formula	space group	system	method	remark	result
Sc3IrO6	R-3	ε_biax = +1% in the (0001) plane	r2SCAN meta-GGA	-	hole effective mass (harmonic mean over directions) 2.366 m0; strain energy per atom 1.423 meV/atom; average in-plane stress (σ_xx + σ_yy)/2 (tensile > 0) 2.091 GPa
Zn3Se2Te	I-4m2	+1% uniaxial strain along [100]	PET-MAD-S 1.6 (machine-learned potential)	-	mean atomic volume 24.7 Å3/atom
LaCeCu2Sn2	P-6m2	-	HSE06 hybrid DFT	doubtful	mean atomic volume 24.9 Å3/atom
Hf4Mo3	R-3m	-	r2SCAN+SOC	-	density of states N(E) averaged over approximately E_F ± 0.2 eV 1.153 states/eV per atom